ordered Zn0.4Hg0.6Se0.2Te0.8 in #71 by r2SCAN => E_f -0.13 eV per atom
ordered GaSbTe2.5Se0.5 in #1 by AM05 (remark: doubtful: it includes the strain energy of another functional's geometry) => E_f -0.17 eV per atom
BaPbHf2O6 in Pmm2 by SevenNet-l3i5 (machine-learned potential) => E_f -2.97 eV per atom
Au7CuPd in #162 by r2SCAN => E_f -0.03 eV per atom
HfPbSe3 in #38 by r2SCAN => E_f -1.00 eV per atom
AsAu2Ba2BiPt2Sb2 in #6 by r2SCAN => E_f -0.77 eV per atom
NaSrCoH6 in F-43m by vdW-DF-C09 => E_f -0.55 eV per atom
Ca2LiGe3Al4 in P-4m2 by PBEsol => E_f -0.28 eV per atom
Cs2F6Sb in #225 by mBEEF => E_f -2.73 eV per atom
C14H24Ge2 in C2/m by rVV10 => E_f -0.10 eV per atom
Ir5Ta in #12 by r2SCAN+rVV10 => E_f -0.38 eV per atom
Lu2O in #164 by SevenNet-l3i5 (machine-learned potential) => E_f -1.79 eV per atom
MnO8Zn6 in #225 by LDA (remark: doubtful: it includes the strain energy of another functional's geometry) => E_f -1.68 eV per atom
PbPd2 in #194 by PBEsol => E_f -0.23 eV per atom
AgCa2InTe4 in #10 by r2SCAN => E_f -0.98 eV per atom
Nb4Co3Ni3Ti2 in Pm by PET-OMat-S (machine-learned potential) => E_f -0.25 eV per atom
Fe8MgTi3 in #160 by PBEsol (remark: doubtful) => E_f -0.24 eV per atom
Ge4LaRh6 in #187 by TPSS (remark: doubtful: it includes the strain energy of another functional's geometry) => E_f -0.78 eV per atom
Ag2Se2Sr in #15 by r2SCAN (remark: doubtful: it includes the strain energy of another functional's geometry) => E_f -0.96 eV per atom
ScHI2 in R3m by HSE06+D3(BJ) (remark: doubtful: it includes the strain energy of another functional's geometry) => E_f -1.41 eV per atom
ordered In0.2Ga0.2Al0.6Sb in #8 by PET-OMat-S+D3(BJ) (machine-learned potential) => E_f -0.05 eV per atom
OSiZr3 in #63 by r2SCAN => E_f -1.67 eV per atom
AuHgSc in #189 by HSE06 => E_f -0.59 eV per atom
As3Be4Na in #166 by HSE06 (remark: doubtful: it includes the strain energy of another functional's geometry) => E_f -0.30 eV per atom
MgPb5Se6 in #155 by LDA => E_f -0.49 eV per atom
AgCd2Cu3S4Si2Te4 in #5 by LDA (remark: doubtful: it includes the strain energy of another functional's geometry) => E_f -0.25 eV per atom
BrCaCsO6Sr in #146 by HSE06 (remark: doubtful: two programs disagree under PBEsol) => E_f -1.24 eV per atom
Cl6CsP in #216 by SCAN => E_f -1.13 eV per atom
Br6CoRu in #12 by rev-vdW-DF2 (remark: doubtful) => E_f -0.47 eV per atom
NScSnTi in #164 by HSE06 => E_f -1.24 eV per atom
Co6GaMn5 in #65 by SOGGA (remark: doubtful: it includes the strain energy of another functional's geometry) => E_f -0.08 eV per atom
SrZn2Ga2 in P4/nmm by MACE-MPA-0 (machine-learned potential) => E_f -0.36 eV per atom